Calculated properties

| crystal | theory | remark | result |
|---|---|---|---|
| Sr₄P₂O(001)/Si(100) | r²SCAN+rVV10 with HSE06 band edges | - | hole barrier from the film into the substrate -0.22 eV; electron barrier from the substrate into the film 0.57 eV |
| NbRh₃(111)/Te₄O₉(0001) | r²SCAN+rVV10 | this method failed a lab check: work of separation | ideal work of separation (W_sep) 1.73 J m⁻² |